[optB86b-vdW on r2SCAN geometries] TaN (No. 189), vacancy-mediated migration of Au, occupying the Ta lattice site, associated with a missing Ta atom (remark: not checked against measurements; may not be converged with the cell's size): impurity–vacancy binding energy (positive if attractive) = 0.32 eV